Simulation summary

With HSE06, we obtain for Al on Si's site in 4H-SiC (P63mc) (4H polytype, charge 0, spin 1/2, on the hexagonal site of Si, about C1 symmetry, nucleus: C with 4 Si at 1.88 to 1.90 Å, 3.01 Å from the atom with the most spin) (remark: the cell is far too small for this state; sensitive to the k-mesh; rough, as it's sensitive to the k-mesh) a smallest-magnitude principal value of the ¹³C hyperfine tensor of -1.97 MHz, a middle principal component of the carbon-13 HFC tensor (ordered by magnitude) of -2.02 MHz, a largest-magnitude principal value of the ¹³C hyperfine tensor of 17.2 MHz and a core-polarization contribution to the ¹³C isotropic hyperfine coupling constant of -7.40 MHz.

With HSE06, we obtain for a substitutional magnesium impurity in diamond (C) (charge 0, spin 1, about C3v symmetry, nucleus: C with 3 C at 1.49 Å and 1 Mg at 1.83 Å, 3.02 Å from the atom with the most spin) a smallest-magnitude principal value of the ¹³C hyperfine tensor of -3.36 MHz, a middle principal component of the carbon-13 HFC tensor (ordered by magnitude) of -3.39 MHz, a largest-magnitude principal value of the ¹³C hyperfine tensor of -3.39 MHz and a core-polarization contribution to the ¹³C isotropic hyperfine coupling constant of 0.02 MHz.